First-principles data

| Formula | Space group | Case | Method | Result |
|---|---|---|---|---|
| BaTa₂Se₄ | Pbcm, no. 57 | - | optB88-vdW | density 7.66 g/cm³; energy above competing phases 35 meV/atom |
| cesium stannate (Cs₂SnO₃) | Cmcm, no. 63 | - | r²SCAN | shear modulus 19 GPa; Young's modulus 49 GPa |
| Ge₈Te₇Se | R3m, no. 160 | - | HSE06 | computed band gap 0.62 eV |
| TiBe₃ | P6₃/mmc, no. 194 | - | r²SCAN | formation energy -0.13 eV per atom |
| Nb₆Ni₁₆Ge₃As₄ (11-20) | R-3m, no. 166 | treated as non-magnetic | r²SCAN | surface energy 1.84 J/m² |
| CaGa₂N₂ | R-3m, no. 166 | - | r²SCAN | volume 13.2 Å³ per atom |
| La2NiSi | Pmc21 | - | r²SCAN | magnetic moment 0.00 μB per atom |
| MgZr₃CN₃ | Pm-3m, no. 221 | dilute Cu dopant | r²SCAN | heat of solution of Cu 2.41 eV; heat of solution of Cu at saturation 2.41 eV; change of volume by one atom of Cu 0.1 Å³; excess of the heat at saturation over that from the element 0.00 eV |